[RPBE] TaNb (space group #221), (110) facet, film thickness 9.3 Å: vacuum work function = 4.69 eV
[LDA] TiNbMo2 (space group #44), (010) facet, film thickness 4.4 Å: vacuum work function = 4.16 eV
[WC] TiSe2, Sb substituting for Ti in a sheet, under +3% of biaxial strain in its plane, 25% Sb: vacuum work function = 5.34 eV
[r2SCAN] alpha-WB (space group I41/amd), (110) surface, 5.6 Å film: vacuum work function = 4.72 eV
[PBE] CoNiCu (space group #156), (11-20) facet, film thickness 4.9 Å: vacuum work function = 4.01 eV
[PBE] AuSbTe2 (space group #160), (11-20) facet, film thickness 6.2 Å: vacuum work function = 4.71 eV
[PBE] L12 Ag3In, (111) facet, film thickness 7.3 Å: vacuum work function = 4.37 eV
[PBE] Ru2GaAl (space group #123), (110) facet, film thickness 8.4 Å: vacuum work function = 4.50 eV
[PBEsol] Pt2GeSi (space group #51), (100) facet, film thickness 9.9 Å: vacuum work function = 4.82 eV
[PBEsol] rhombohedral Bi, (0001) facet, film thickness 15.5 Å: vacuum work function = 4.12 eV; vs experimental value: Bi (rhombohedral, R-3m): work function 4.4 eV (photoelectric)
[PBE] Zr3RhCu2 (space group Cmmm), (100) surface, 6.8 Å film: vacuum work function = 3.82 eV
[PBE+D3] ZnIn2S4, neutral zinc-site vacancy in a sheet, 28 atoms/cell (remark: doubtful): vacuum work function = 6.86 eV
[r2SCAN] RuIrGeSi (space group #99), (110) facet, film thickness 4.1 Å: vacuum work function = 5.00 eV
[PBE] TiMoSi4 (space group #22), (110) facet, film thickness 8.2 Å: vacuum work function = 4.25 eV
[PBE] C54 TiSi2 (space group #70), (100) facet, film thickness 3.6 Å: vacuum work function = 3.95 eV; vs experimental value: TiSi2 (Fddd): work function 4 eV (approximate mid-value of reported values)
[PBE+rVV10L] Ga-I, (010) facet, film thickness 3.9 Å: vacuum work function = 4.09 eV; vs experimental value: Ga (Cmce): work function 4.3 eV